Crystal  Case  Theory  Remark  Result
(0001) surface of β-Si3N4 with NH2 and NH coverages of 6.0 and 6.0 nm⁻²  surface N atom (bonded to 2 H and Si, and to Ir of the adsorbate; 0.3 Å above the adsorbate-free surface's top heavy atom) beside the adsorbed product of the step N-H* + Ir(acac)3 → N-Ir(acac)2* + Hacac, 0.67 nm⁻² coverage  r2SCAN ΔSCF on r2SCAN+rVV10 geometries  its lab check passed, but had no case like this; the product may have lower forms  N 1s binding energy (referenced to the vacuum level of the adsorbate-free surface, calibrated to one measured line) 403.42 eV; N 1s core-level shift with respect to the substrate line 3.00 eV; N 1s initial-state shift vs. the substrate line 2.55 eV; N 1s core-level shift from the substrate line (final-state part only) 0.45 eV
a-HfO2 with OH coverage of 6.7 nm⁻²  N atom (in C8H25N4Sn; bonded to 2 C and Sn; accepting an H bond from O) of reacted Sn(NMe2)4 (turned into C8H25N4Sn (with H from the slab, on Hf and O)), 0.84 nm⁻² coverage  HSE06 ΔSCF on r2SCAN+rVV10 geometries  its lab check passed, but had no case like this; one small patch, and a learned potential made the glass; other products may be lower  N 1s binding energy (referenced to the vacuum level of the adsorbate-free surface, calibrated to one measured line) 402.91 eV
bare Ru(0001)  N atom (bonded to H and 2 Si) of intact adsorbed SiMe3(NHSiMe3), coverage 0.99 per nm²  RPBE ΔSCF on r2SCAN+rVV10 geometries  its lab check passed, but had no case like this; at best metastable, as a reacted form is lower  EB(N 1s) (EF = 0, calibrated to one experimental line) 397.41 eV
a-SiO2 with OH coverage of 4.1 nm⁻²  N atom (in C12H34N4Zr; bonded to H, 2 C and Zr; donating an H bond to O) of reacted Zr(NEtMe)4 (turned into C12H34N4Zr (with H2 from the slab, on O)), 0.69 nm⁻² coverage  HSE06 ΔSCF on r2SCAN+rVV10 geometries  its lab check passed, but had no case like this; one small patch, and a learned potential made the glass; the surface is metastable, as it has a lower form; other products may be lower  N 1s binding energy (referenced to the vacuum level of the adsorbate-free surface, calibrated to one measured line) 405.22 eV
NH2-terminated AlN(0001) with NH3 replacing NH2 on one in four of the top Al atoms  surface N atom (bonded to 2 H and Al, and to Al of the adsorbate; donating an H bond to N; level with the adsorbate-free surface's top heavy atom; one of 3 alike) beside intact adsorbed AlCl3, 1.00 nm⁻² coverage  HSE06 ΔSCF on r2SCAN+rVV10 geometries  its lab check passed, but had no case like this; the slab has an unscreened polarization field; the slab's own field lowers the top's lines by roughly 0.55 eV against the substrate's  N 1s binding energy (referenced to the vacuum level of the adsorbate-free surface, calibrated to one measured line) 401.95 eV; N 1s core-level shift with respect to the substrate line 1.19 eV
bare TiN(100) surface  surface N atom (bonded to 5 Ti, and to Zr of the adsorbate; 0.1 Å above the adsorbate-free surface's top heavy atom) beside intact adsorbed Zr(NMe2)4, 0.86 nm⁻² coverage  PBEsol ΔSCF on r2SCAN+rVV10 geometries  its lab check passed, but had no case like this  EB(N 1s) (EF = 0, calibrated to one experimental line) 397.38 eV; N 1s core-level shift with respect to the substrate line -0.05 eV
Si(100)-(2×1), with one NH2 and one H on each dimer, and every NH2 on the same side of the row  surface N atom (bonded to 2 H and Si, and to B of the adsorbate; donating an H bond to N; 0.1 Å above the adsorbate-free surface's top heavy atom) beside intact adsorbed BCl3, coverage 0.85 per nm²  HSE06 ΔSCF on r2SCAN+rVV10 geometries  its lab check passed, but had no case like this  N 1s binding energy (referenced to the vacuum level of the adsorbate-free surface, calibrated to one measured line) 404.50 eV
bare α-Al2O3(0001)  N atom (bonded to 2 C, and to Al of the surface) of intact adsorbed pyridine, coverage 0.73 per nm²  PBEsol ΔSCF on r2SCAN+rVV10 geometries  less sure, as electrons probably drifted into a level that the hole pulls down  N 1s binding energy (referenced to the vacuum level of the adsorbate-free surface, calibrated to one measured line) 406.02 eV